{"compound": "gallium nitride", "system": "complex of a nitrogen self-interstitial and gallium-site germanium (N_i–Ge_Ga), charge +1, C1 but nearly Cs symmetry, local vibrational mode: the highest of 4, mainly a stretch of N-N", "method": "PBEsol at r2SCAN's lattice", "harmonic wavenumber [cm-1]": 1280}
{"compound": "amorphous InGaZnO4 with 6.9 OH per nm²", "system": "band of the skeletal bend at C bonded to three C and N (mixed with the rock of CH3 bonded to C; the highest in wavenumber of 3 such; one mode per cell) at the reacting site before the step O-H* + O-SiH2(NHtBu)* → (O)2SiH2* + tBuNH2 (earlier: SiH2(NHtBu)2 binds at O-H and loses NHtBu as tBuNH2), 1.2 nm² cell", "method": "PBEsol", "remark": "such values missed their lab check in r2SCAN+rVV10; one small patch, and a learned potential made the glass", "harmonic wavenumber [cm-1]": 437}
{"compound": "β-Si3N4(0001) with 6.0 NH2 and 6.0 NH per nm²", "system": "band of the twist of NH2 bonded to two Si (mixed with the Mo-N stretch of N bonded to Mo and Si; one mode per cell) at the reacting site after the step N-MoF5* + NH3 → N-MoF4(NH2)* + HF (earlier: MoF6 binds at N-H and loses F as HF; one surface proton had also moved), 1.5 nm² cell", "method": "r2SCAN+rVV10", "remark": "such values missed their lab check in r2SCAN+rVV10; the product may have lower forms", "harmonic wavenumber [cm-1]": 1131}
{"compound": "germanium", "system": "complex of substitutional nitrogen and substitutional arsenic (N_Ge–As_Ge), at the measured lattice, charge 0, C3v symmetry, local vibrational mode: the only one, 2-fold degenerate", "method": "HSE06", "harmonic wavenumber (64-site cell, one k-point) [cm-1]": 606}
{"compound": "Si(100)-(2×1), with one OH and one H on each dimer, and every OH on the same side of the row", "system": "band of the bend of SiH bonded to three Si (2 modes per cell) at the reacting site after the step O-H* + O-HfCl3* → (O)2HfCl2* + HCl (earlier: HfCl4 binds at O-H and loses Cl as HCl), 1.2 nm² cell", "method": "r2SCAN+rVV10", "remark": "the product may have lower forms", "harmonic wavenumber (intensity-weighted mean) [cm-1]": 616, "harmonic wavenumber with D in place of H [cm-1]": 458}
{"compound": "hydroxylated (101) face of α-cristobalite SiO2 with 4.9 OH nm⁻² present as single silanols", "system": "band of the skeletal bend at N bonded to two C and Si (mixed with the skeletal bend at Si bonded to two C, N and O; rock of CH3 bonded to C; one mode per cell) at the reacting site after the step O-H* + SiMe3(NEt2) → O-SiMe2(NEt2)* + CH4, 1.6 nm² cell", "method": "r2SCAN+rVV10", "remark": "such values missed their lab check in r2SCAN+rVV10; the product may have lower forms", "harmonic wavenumber [cm-1]": 512, "harmonic wavenumber with D in place of H [cm-1]": 451}
{"compound": "gallium arsenide", "system": "complex of interstitial hydrogen and arsenic-site tellurium (H_i–Te_As), charge 0, C3v symmetry, local vibrational mode: the highest of 2, mainly a stretch of Ga-H", "method": "HSE06 at r2SCAN's lattice", "harmonic wavenumber (64-site cell, one k-point) [cm-1]": 1658}
{"compound": "a-HfO2 terminated by OH at an areal density of 6.7 nm⁻²", "system": "gain peak (mostly the O-H stretch of hydrogen-bonded OH bonded to two Hf; the higher in wavenumber of 2 such) in the infrared difference spectrum (after less before, reacting groups only, field normal to the surface, 20 cm-1 line width) of the step O-H* + MoO2Cl2 → O-MoO2Cl* + HCl, 1.2 nm² cell", "method": "r2SCAN+rVV10", "remark": "such values missed their lab check in r2SCAN+rVV10; one small patch, and a learned potential made the glass; the product may have lower forms", "harmonic wavenumber [cm-1]": 3663}
{"compound": "α-Al2O3(0001) (hydroxylated, bridging OH: 15.3 nm⁻²)", "system": "band of the O-H stretch of hydrogen-bonded OH bonded to two Al (2 modes per cell) at the reacting site before the step O-H* + (O)2MoF4* → (O)3MoF3* + HF (earlier: MoF6 binds at O-H and loses F as HF, then the grafted group loses F as HF to another O-H), 1.4 nm² cell", "method": "rev-vdW-DF2", "remark": "such values missed their lab check in r2SCAN+rVV10", "harmonic wavenumber (intensity-weighted mean) [cm-1]": 3496}
{"compound": "Ru(0001)-(2×2)-O (hcp hollow, 1/4 ML)", "system": "band of the symmetric Ti-N stretch of N bonded to two C and Ti (one mode per cell) at the reacting site after the step Ti(NMe2)4 → Ti(NMe2)3* + NMe2*, 1.0 nm² cell", "method": "r2SCAN+rVV10", "remark": "such values missed their lab check in r2SCAN+rVV10; the product may have lower forms", "harmonic wavenumber [cm-1]": 552, "harmonic wavenumber with D in place of H [cm-1]": 503}
{"compound": "CuAu-I ordered InGaAs2", "space_group": "P-4m2", "system": "C on As's site next to C on As's site, In and Ga in alternate (001) planes (the real alloy is mostly random), charge +2, C1 symmetry, local vibrational mode: the 3rd highest of 4 found about its light atoms", "method": "PBEsol at r2SCAN's lattice", "harmonic wavenumber (64-site cell, one k-point) [cm-1]": 300}
{"compound": "uncovered hexagonal La2O3(0001)", "system": "band of the Si-O stretch of O bonded to three La and Si (mixed with the symmetric N-C stretch of CH3 bonded to N; the higher in wavenumber of 2 such; one mode per cell) at the reacting site after the step SiMe3(NMe2) → SiMe3* + NMe2*, 1.2 nm² cell", "method": "PBEsol", "remark": "such values missed their lab check in r2SCAN+rVV10; the product may have lower forms", "harmonic wavenumber [cm-1]": 871}
{"compound": "zinc selenide", "system": "complex of interstitial hydrogen and zinc-site aluminum (H_i–Al_Zn), charge 0, C3v symmetry, local vibrational mode: the 3rd highest of 3, 2-fold degenerate", "method": "HSE06 at r2SCAN's lattice", "harmonic wavenumber (64-site cell, one k-point) [cm-1]": 351}
{"compound": "monoclinic ZrO2", "space_group": "P21/c", "system": "Mg on Zr's site next to N on O's site, charge +2, at a 3-fold site of O, C1 symmetry, local vibrational mode: the 2nd highest of 2, an asymmetric O-N-O stretch", "method": "PBEsol at r2SCAN's lattice", "remark": "its lab check passed, but had no case like this", "harmonic wavenumber [cm-1]": 929}
{"compound": "bare Ir(111)", "system": "band of the symmetric C-H stretch of CH3 bonded to Si (3 modes per cell) at the reacting site before the step SiMe3* → SiMe2* + Me* (earlier: SiMe3(NMe2) dissociates at its bond to NMe2), 1.0 nm² cell", "method": "PBEsol", "remark": "such values missed their lab check in r2SCAN+rVV10", "harmonic wavenumber (intensity-weighted mean) [cm-1]": 2919}